Computed values

Nb3Mo5 (Im-3m)
functional: SCAN+rVV10
V/N: 16.2 Å3/atom